Calculated properties

formula & space group & system & theory & remark & result \\
\hline
surface reaction SiHCl₃(ads) → SiHCl₂(ads) + Cl(ads) on NiSi(111) (Ni/Si termination, Ni precoverage 7.8 nm⁻²) & - & supercell area of 1.16 nm² & rev-vdW-DF2 & not checked against measurements; an adsorbed state may be short-lived; it may split as it lands & ΔE of reaction with adsorbates at infinite separation -1.10 eV \\
the gas-phase ligand exchange WH3(O)F + BH3 → WH4(O) + BH2F & - & - & collision-limit rate theory on PBE0-D3(BJ)//ωB97X-D3(BJ) & not checked against measurements; no saddle was found, and the real rate may be far lower & base-10 logarithm of an upper limit to the limiting high-pressure rate constant k∞ in cm³ molecule⁻¹ s⁻¹ at 100 °C -14.9; base-10 logarithm of an upper limit to the limiting high-pressure rate constant k∞ in cm³ molecule⁻¹ s⁻¹ at 200 °C -13.5; base-10 logarithm of an upper limit to the limiting high-pressure rate constant k∞ in cm³ molecule⁻¹ s⁻¹ at 300 °C -12.6; base-10 logarithm of an upper limit to the limiting high-pressure rate constant k∞ in cm³ molecule⁻¹ s⁻¹ at 400 °C -11.9 \\
dissociation of Si₃H₈* into SiH₃SiH₂SiH₂* and H* on the Si-terminated C54 TiSi₂(111) surface precovered with 15.4 F atoms/nm² & - & supercell area of 1.36 nm² & RPBE//rev-vdW-DF2 & the layer has a lower arrangement that the search missed; the surface itself rearranges; counts from the reactant's rearranged layer; may include a further rebuilding of the surface & Ea,app (from the gas-phase reactant) 2.42 eV \\
Al(CH3CH(CH2)CH3)3 adsorbed on Al-terminated RuAl(100) precovered with 1.2 chd per nm² & - & 1.61 nm² cell, chd: 1,3-cyclohexadiene & rev-vdW-DF2 & this method missed its lab check on clean surfaces; it binds differently on the clean surface & change in adsorption energy relative to the clean surface (positive = weaker binding) 0.64 eV \\
SiHCl₃ adsorbed on Cl-precovered (8.9 nm⁻²) Si-terminated Mo₃Si(110) & - & supercell area of 1.35 nm² & RPBE//rev-vdW-DF2 & the same calculation in rev-vdW-DF2 missed its lab check on clean surfaces & E_ads (negative if bound) 0.11 eV \\
fluorinated monoclinic HfO2(-111), with 18.3 F per nm² & - & recoil ejection of HfF from the surface, kick along the outward normal to the group HfF as a whole with ligands that it shared with its neighbours, which has 3 Hf-O, 3 Hf-F and 1 F-Hf bonds to the surface and whose Hf lies 2.23 Å below the highest atom, 1.31 nm² cell at 0 K, one trajectory after a recoil of 22.28 eV, the departing fragment being the kicked atoms with any ligands that hung on them, less any that have broken away & r2SCAN molecular dynamics & - & total on-site magnetic moment of the departing fragment's atoms at 12.83 fs 0.00 Bohr magnetons; total on-site magnetic moment of the departing fragment's atoms at 23.14 fs 0.00 Bohr magnetons; total on-site magnetic moment of the departing fragment's atoms at 36.39 fs 0.00 Bohr magnetons; total on-site magnetic moment of the departing fragment's atoms at 50.23 fs 0.00 Bohr magnetons; total on-site magnetic moment of the departing fragment's atoms at 65.19 fs 0.00 Bohr magnetons; total on-site magnetic moment of the departing fragment's atoms at 82.41 fs 0.00 Bohr magnetons \\
β-Ga2O3 & C2/m & Li on Ga's site next to Zn on Ga's site, charge 0, spin 1/2, on the Ga site with 4 O at a mean 1.84 Å and the Ga site with 4 O at a mean 1.84 Å, about C1 symmetry, nucleus: Zn with 4 O at 1.87 to 2.13 Å, part of the defect, 3.2 Å from the atom with the most spin & PBEsol on HSE06 geometries & the isotropic part lacks core polarization & ⁶⁷Zn isotropic hyperfine interaction A_iso -8.88 MHz; axial component (A∥ − A_iso)/2 of the ⁶⁷Zn hyperfine tensor -1.14 MHz \\
Al3Sc & Pm-3m & L12 structure, in hydrostatic tension & DFT (r2SCAN) & - & smallest elastic wave modulus under an average linear strain of 8% 28.2 GPa; smallest elastic wave modulus under an average linear strain of 10% 17.2 GPa \\
OH-terminated α-cristobalite SiO₂(101) with 4.9 single Si-OH groups per nm² & - & band of the O-H stretch of hydrogen-bonded OH bonded to Si (one mode per cell) at the reacting site before the step O-Ru(C5H5)* + H2O + H2O → O-Ru(OH)* + CpH + H2O (earlier: RuCp2 binds at O-H and loses Cp as CpH), 1.6 nm² surface cell & rev-vdW-DF2 & such values missed their lab check in r2SCAN+rVV10 & band position (harmonic approximation) 3370 cm-1 \\
alpha-alumina & - & pair made of Si on the Al site and Ca on the Al site (SiAl–CaAl), charge -2, atom: Ca with 6 O at 2.06 to 2.34 Å, part of the defect & PBEsol ΔSCF on r2SCAN geometries & such values missed their lab check, which had only other elements & Ca 2p core-level binding energy shift relative to substitutional Ca on the Al site in charge state -1 -0.18 eV \\
a Ga vacancy near the interface of pseudomorphic Al0.5Ga0.5N on GaN(0001) & - & 1.0 Å into the GaN from interface 1, the Ga face, (0001), of GaN against Al0.5Ga0.5N, at a site bonded to 4 N, Fermi level at the VBM of GaN, against α-Ga & DFT (r2SCAN) & one site in one model; not checked against measurements & formation energy of the defect with charge q = 0 7.40 eV; formation energy of the defect with charge q = -1 8.31 eV; formation energy of the defect with charge q = -2 9.63 eV; formation energy of the defect with charge q = -3 11.37 eV \\
reaction SiH(SiH₃)₂-SiH₃ + HF₂⁻ (Si-Si cleavage, aqueous, Si cluster model) & - & 2 additional explicit water molecules, 1 M etchant, associative mechanism & PBE0-D3(BJ)/SMD//B3LYP-D4 & this method missed its lab check & Gibbs free energy of activation ΔG‡ at 25 °C for the greatest climb from the reactants or any previously reached minimum 113.7 kJ/mol; log₁₀(k_TST/s⁻¹) per bond (25 °C, [etchant] = 1 M) -7.1 \\